DFT results

GaRhCrTi in F-43m by DFT-r2SCAN => bare intraband plasma frequency ħω_p 2.86 eV, energy of the lowest plasmon mode 15.26 eV, percentage of solar radiation absorbed by an opaque slab 51 %, visible light transmission (VLT) through a 10 nm film 18 %, average interband ε₂ between 800 and 2500 nm 11
Co2AuSi4 in R-3m by DFT-r2SCAN => bare intraband plasma frequency ħω_p 5.71 eV, minimum unscreened plasma energy over polarizations 2.63 eV, energy of the lowest plasmon mode 19.27 eV, localized surface plasmon resonance quality factor −ε1/ε2 at 633 nm 0.09, percentage of solar radiation absorbed by an opaque slab 44 %, visible light transmission (VLT) through a 10 nm film 41 %